Calculated properties

* orthorhombic HfTiSi in Fmmm, No. 69: r2SCAN theoretical density 8.28 g/cm^3, crystal binding energy relative to isolated atoms 5.95 eV/atom, N(E_F) 0.412 per eV per atom
* monoclinic CaCu2SnGeTe4 in Cm, No. 8: r²SCAN+rVV10 theoretical density 6.10 g/cm^3, E_compound − E_competing phases 96 meV atom⁻¹, crystal binding energy relative to isolated atoms 3.54 eV/atom
* tetragonal SrRh2P2 in I4/mmm, No. 139: r2SCAN theoretical density 6.40 g/cm^3, crystal binding energy relative to isolated atoms 4.94 eV/atom, N(E_F) 0.561 per eV per atom
* rhombohedral CdAlGe3Si3AsS in R3m, No. 160: r2SCAN theoretical density 4.07 g/cm^3, E_compound − E_competing phases 47 meV atom⁻¹, crystal binding energy relative to isolated atoms 3.85 eV/atom
* orthorhombic Pt2ZnGa2Ge in Pnma, No. 62: revTPSS theoretical density 10.74 g/cm^3, N(E_F) 0.38 per eV per atom
* DyFe2Co9 in P4/mbm: r2SCAN theoretical density 8.96 g/cm^3, E_compound − E_competing phases 55 meV atom⁻¹, N(E_F) 0.90 per eV per atom
* Tl2AgGa3Al4S12 in P21: r2SCAN theoretical density 3.92 g/cm^3
* ScIr3B in Pm-3m: revTPSS theoretical density 15.23 g/cm^3, N(E_F) 0.42 per eV per atom
* trigonal Al2PSe in P-3m1, No. 164: r²SCAN+rVV10 theoretical density 2.97 g/cm^3, E_compound − E_competing phases 41 meV atom⁻¹, crystal binding energy relative to isolated atoms 4.17 eV/atom
* Na3SrFe2(PO4)3 in R-3c: r²SCAN+U theoretical density 3.53 g/cm^3, E_compound − E_competing phases 53 meV atom⁻¹
* rhombohedral Li2TiS3 in R-3, No. 148: r2SCAN theoretical density 2.68 g/cm^3, E_compound − E_competing phases 7 meV atom⁻¹, crystal binding energy relative to isolated atoms 4.33 eV/atom
* cubic Ba2PtTe in Fm-3m, No. 225: r²SCAN+rVV10 theoretical density 7.63 g/cm^3, E_compound − E_competing phases 201 meV atom⁻¹, crystal binding energy relative to isolated atoms 4.55 eV/atom
* rhombohedral Y2Ir3Si in R-3m, No. 166: r²SCAN+rVV10 theoretical density 12.60 g/cm^3, E_compound − E_competing phases 11 meV atom⁻¹, crystal binding energy relative to isolated atoms 7.05 eV/atom, N(E_F) 0.56 per eV per atom
* orthorhombic ZnAlGeN3 in C222, No. 21: r2SCAN theoretical density 5.20 g/cm^3, E_compound − E_competing phases 35 meV atom⁻¹, crystal binding energy relative to isolated atoms 4.60 eV/atom
* W4FeB4 in Amm2: r2SCAN theoretical density 14.90 g/cm^3, E_compound − E_competing phases 8 meV atom⁻¹, crystal binding energy relative to isolated atoms 7.18 eV/atom, N(E_F) 0.38 per eV per atom
* triclinic LiGeAsO5 in P-1, No. 2: r2SCAN theoretical density 4.66 g/cm^3, E_compound − E_competing phases 82 meV atom⁻¹, crystal binding energy relative to isolated atoms 4.49 eV/atom
* rhombohedral ZnSiAs2 (zinc silicon arsenide) in R3m, No. 160: r²SCAN+rVV10 theoretical density 4.69 g/cm^3, E_compound − E_competing phases 110 meV atom⁻¹, crystal binding energy relative to isolated atoms 3.31 eV/atom, N(E_F) 0.10 per eV per atom; vs experiment: ZnSiAs2 (chalcopyrite, I-42d): density 4.7 g/cm³
* tetragonal TaVO4 in I4_1md, No. 109: r²SCAN+U theoretical density 7.36 g/cm^3
* tetragonal Cu2BeSiS4 in I-42m, No. 121: r2SCAN theoretical density 3.66 g/cm^3, E_compound − E_competing phases 35 meV atom⁻¹, crystal binding energy relative to isolated atoms 4.21 eV/atom
* Ni2TiTe2 in Pmma: r2SCAN theoretical density 6.81 g/cm^3, E_compound − E_competing phases 54 meV atom⁻¹, crystal binding energy relative to isolated atoms 4.18 eV/atom, N(E_F) 0.53 per eV per atom
* tetragonal Cu2Al4Bi in I4/mmm, No. 139: r2SCAN theoretical density 5.63 g/cm^3, crystal binding energy relative to isolated atoms 3.62 eV/atom, N(E_F) 0.25 per eV per atom
* AgMgBe2AlTe5 in C2: r²SCAN+rVV10 theoretical density 4.93 g/cm^3, E_compound − E_competing phases 40 meV atom⁻¹, crystal binding energy relative to isolated atoms 3.41 eV/atom
* tetragonal Sc2HfAu6 in I4/mmm, No. 139: PBEsol theoretical density 14.98 g/cm^3, E_compound − E_competing phases 5 meV atom⁻¹, N(E_F) 0.33 per eV per atom
* orthorhombic K2MgTe2 in Ibam, No. 72: r²SCAN+rVV10 theoretical density 3.22 g/cm^3, E_compound − E_competing phases -24 meV atom⁻¹, crystal binding energy relative to isolated atoms 2.97 eV/atom